formula; symmetry; system; theory; remark; result
hafnium silicate (HfSiO4); I41/amd, no. 141; pair made of P substituting for Si and P substituting for Si (PSi–PSi), charge -1, spin 1/2, about C1 symmetry, nucleus: O with 1 P at 1.58 Å and 2 Hf at 2.17 to 2.35 Å, 3.15 Å from the atom with the most spin; r²SCAN on HSE06 geometries; "this charge is never the stable one; in a test radical the isotropic part was over 25% off the all-electron value"; "isotropic ¹⁷O hyperfine coupling a -19.8 MHz; axial ¹⁷O hyperfine coupling b (A∥ = a + 2b) -2.96 MHz"
monoclinic zirconia; -; pair made of Ti substituting for Zr and an interstitial F atom (Ti(Zr)–F(i)), charge -2, spin 1/2, about C1 symmetry, nucleus: O with 1 Ti at 1.97 Å and 2 Zr at 2.06 to 2.10 Å, 1.97 Å from the atom with the most spin; PBEsol on HSE06 geometries; -; "isotropic ¹⁷O hyperfine coupling a 3.69 MHz; axial ¹⁷O hyperfine coupling b (A∥ = a + 2b) -0.32 MHz; quadrupole coupling eQVzz/h of ¹⁷O -1.04 MHz; net spin on the atom (in its Voronoi cell) -0.002 electrons"
HfZrO4; Pc; Ga on Hf's site next to La on Hf's site, polar orthorhombic phase, Hf and Zr in alternate (001) planes, charge -1, spin 1/2, about C1 symmetry, nucleus: O with 1 Ga at 1.93 Å, 1 O at 2.09 Å, 1 Zr at 2.13 Å and 1 La at 2.44 Å, 2.09 Å from the atom with the most spin; r²SCAN on HSE06 geometries; "this charge is never the stable one; in a test radical the isotropic part was over 25% off the all-electron value"; "isotropic ¹⁷O hyperfine coupling a -91.2 MHz; axial ¹⁷O hyperfine coupling b (A∥ = a + 2b) -69.3 MHz"
sapphire (alumina); -; pair made of F substituting for O and Mg substituting for Al (FO–MgAl), charge +1, spin 1/2, about C1 symmetry, nucleus: O with 4 Al at 1.87 to 2.03 Å, 2.49 Å from the atom with the most spin; r²SCAN on HSE06 geometries; "HSE06, which gave the structure, may spread the hole too far; in a test radical the isotropic part was over 25% off the all-electron value"; "isotropic ¹⁷O hyperfine coupling a -22.2 MHz; axial ¹⁷O hyperfine coupling b (A∥ = a + 2b) -27.1 MHz"
beta-Ga2O3; C2/m; Fe on Ga's site next to Mg on Ga's site, charge -1, spin 5/2, on the Ga site with 6 O at a mean 2.00 Å and the Ga site with 6 O at a mean 2.00 Å, about C1 symmetry, nucleus: O with 2 Ga at 1.83 to 1.84 Å and 1 Fe at 1.98 Å, 1.98 Å from the atom with the most spin; HSE06 hybrid DFT; -; "isotropic ¹⁷O hyperfine coupling a -15.7 MHz; axial ¹⁷O hyperfine coupling b (A∥ = a + 2b) -1.97 MHz; quadrupole coupling eQVzz/h of ¹⁷O 5.91 MHz; field-gradient asymmetry η 0.19; net spin on the atom (in its Voronoi cell) 0.100 electrons; net s spin on the atom (in its PAW sphere) 0.009 electrons"
monoclinic hafnium oxide; -; pair made of W substituting for Hf and an O self-interstitial (W(Hf)–O(i)), charge -1, spin 1/2, about C1 symmetry, nucleus: O with 1 W at 2.05 Å, 2 Hf at 2.06 to 2.09 Å and 1 O at 2.33 Å, 2.05 Å from the atom with the most spin; PBEsol on HSE06 geometries; -; "isotropic ¹⁷O hyperfine coupling a -0.74 MHz; axial ¹⁷O hyperfine coupling b (A∥ = a + 2b) -3.35 MHz; net spin on the atom (in its Voronoi cell) 0.022 electrons"
A-lanthanum oxide; -; pair made of Hf substituting for La and an O vacancy (HfLa–VO), charge -3, spin 1, on the O site with 4 La at a mean 2.39 Å, about Cs symmetry, nucleus: O with 4 La at 2.35 to 2.48 Å, 5.91 Å from the atom with the most spin; HSE06 hybrid DFT; the ground state is unsure; "isotropic ¹⁷O hyperfine coupling a -3.36 MHz; axial ¹⁷O hyperfine coupling b (A∥ = a + 2b) -0.30 MHz; quadrupole coupling eQVzz/h of ¹⁷O -0.67 MHz; field-gradient asymmetry η 0.18; net spin on the atom (in its Voronoi cell) 0.006 electrons; net s spin on the atom (in its PAW sphere) 0.001 electrons"
quartz (silica); P3221, no. 154; pair made of P substituting for Si and Sn substituting for Si (PSi–SnSi), charge 0, spin 1/2, about C1 symmetry, nucleus: O with 2 Si at 1.61 to 1.62 Å, 3.33 Å from the atom with the most spin; HSE06 hybrid DFT; -; "isotropic ¹⁷O hyperfine coupling a -17.8 MHz; axial ¹⁷O hyperfine coupling b (A∥ = a + 2b) -1.94 MHz; quadrupole coupling eQVzz/h of ¹⁷O -5.44 MHz; field-gradient asymmetry η 0.25; net spin on the atom (in its Voronoi cell) 0.035 electrons; net s spin on the atom (in its PAW sphere) 0.002 electrons"
rutile tin dioxide; -; Cr substituting for Sn (CrSn), charge +2, spin 1, about C2v symmetry, nucleus: O with 2 Sn at 2.21 Å and 1 Cr at 2.26 Å, 2.26 Å from the atom with the most spin; HSE06 hybrid DFT; -; "isotropic ¹⁷O hyperfine coupling a -27.6 MHz; axial ¹⁷O hyperfine coupling b (A∥ = a + 2b) -66.8 MHz; quadrupole coupling eQVzz/h of ¹⁷O -13.4 MHz; field-gradient asymmetry η 0.06; net spin on the atom (in its Voronoi cell) 0.923 electrons; net s spin on the atom (in its PAW sphere) 0.014 electrons"
rock-salt magnesium oxide; -; pair made of Al substituting for Mg and N substituting for O (AlMg–NO), charge +1, spin 1/2, about C2v symmetry, nucleus: O with 6 Mg at 2.08 to 2.11 Å, 3.01 Å from the atom with the most spin, mean of 2 alike; PBEsol on HSE06 geometries; -; "isotropic ¹⁷O hyperfine coupling a 1.44 MHz; axial ¹⁷O hyperfine coupling b (A∥ = a + 2b) -0.12 MHz; quadrupole coupling eQVzz/h of ¹⁷O 0.42 MHz; net spin on the atom (in its Voronoi cell) -0.002 electrons"
tetragonal strontium titanate; I4/mcm, no. 140; Tc substituting for Ti (TcTi), charge +1, spin 1, about C1 symmetry, nucleus: O with 1 Tc at 1.97 Å, 1 Ti at 1.99 Å and 2 Sr at 2.69 to 2.70 Å, 1.97 Å from the atom with the most spin; r²SCAN on HSE06 geometries; "some of the distortion may be the host's own; in a test radical the isotropic part was over 25% off the all-electron value"; "isotropic ¹⁷O hyperfine coupling a -5.46 MHz; axial ¹⁷O hyperfine coupling b (A∥ = a + 2b) 3.93 MHz"
wurtzite zinc oxide; P63mc, no. 186; pair made of Cu substituting for Zn and Mg substituting for Zn (CuZn–MgZn), charge 0, spin 1/2, about C1 symmetry, nucleus: O with 1 Cu at 1.89 Å and 3 Zn at 1.99 Å, 1.89 Å from the atom with the most spin; HSE06 hybrid DFT; -; "isotropic ¹⁷O hyperfine coupling a -39.4 MHz; axial ¹⁷O hyperfine coupling b (A∥ = a + 2b) -17.0 MHz; quadrupole coupling eQVzz/h of ¹⁷O -1.83 MHz; field-gradient asymmetry η 0.04; net spin on the atom (in its Voronoi cell) 0.096 electrons; net s spin on the atom (in its PAW sphere) 0.005 electrons"